cubic AlFe7 (space group Fm-3m, No. 225), on the lattice of Ni7Al
functional: SevenNet-0 (machine-learned potential)
elastic stiffness coefficient c11: -3.88 GPa
elastic stiffness coefficient c12: 0.96 GPa
elastic stiffness coefficient c44: 125.3 GPa

tetragonal CaN2Zr (space group I-42d, No. 122)
functional: DFT-PBEsol
remark: doubtful: the cell is unstable against strain in DFT
elastic stiffness coefficient c11: 220.5 GPa
elastic stiffness coefficient c12: 71.98 GPa
elastic stiffness coefficient c13: 91.66 GPa
elastic stiffness coefficient c33: 62.58 GPa
elastic stiffness coefficient c44: 57.06 GPa

cubic MnNi15 (space group Pm-3m, No. 221)
functional: MEAM (force field)
elastic stiffness coefficient c11: 100.1 GPa
elastic stiffness coefficient c12: 218.2 GPa
elastic stiffness coefficient c44: 147.1 GPa

tetragonal AgCuIn6Pd8 (space group I4/mmm, No. 139)
functional: SevenNet-l3i5 (machine-learned potential)
elastic stiffness coefficient c11: 158.7 GPa
elastic stiffness coefficient c12: 83.25 GPa
elastic stiffness coefficient c13: 113.6 GPa
elastic stiffness coefficient c33: 152.1 GPa
elastic stiffness coefficient c44: 26.78 GPa

Cs2TaBr6 (space group Fm-3m)
functional: DFT-HSE06
remark: doubtful: the result may have an error that comes from the set-up or the analysis
elastic stiffness coefficient c11: 0.25 GPa
elastic stiffness coefficient c12: -14.23 GPa

tetragonal Ag4In3 (space group I4/mmm, No. 139)
functional: MACE-MPA-0 (machine-learned potential)
elastic stiffness coefficient c11: 58.93 GPa
elastic stiffness coefficient c12: 62.51 GPa
elastic stiffness coefficient c13: 55.71 GPa
elastic stiffness coefficient c33: 99.13 GPa
elastic stiffness coefficient c44: 23.43 GPa

tetragonal GaLiPdPt (space group P4mm, No. 99)
functional: PET-OMAD-S (machine-learned potential)
remark: doubtful: the cell is unstable against strain in DFT
elastic stiffness coefficient c11: 95.79 GPa
elastic stiffness coefficient c12: 169.2 GPa
elastic stiffness coefficient c13: 104.5 GPa
elastic stiffness coefficient c33: 193.0 GPa
elastic stiffness coefficient c44: 64.35 GPa

BaO (space group P63mc)
functional: rev-vdW-DF2
remark: doubtful: the cell is unstable against strain in DFT
elastic stiffness coefficient c11: 69.17 GPa
elastic stiffness coefficient c12: 75.37 GPa
elastic stiffness coefficient c13: 23.01 GPa
elastic stiffness coefficient c33: 59.03 GPa
elastic stiffness coefficient c44: 20.01 GPa